Computed values

r2SCAN on r2SCAN+rVV10 geometries predicts that a free-standing Hf0.5Zr0.5O2 slab (parent phase: tetragonal P42/nmc, orientation: (101), cation layers: 6) (indexed on a 3.6 × 3.6 × 5.2 Å cell, Hf and Zr in alternate planes, with 2 H2O taken up on each face, doped with 2 N for O and 1 O vacancy per 45 Å² cell, dopants in the outermost cation layer at the face with the higher vacuum level before doping) (remark: not checked against measurements) has a N dopant formation energy with NH3 as the source and H2O as the sink of 1.246 eV per N.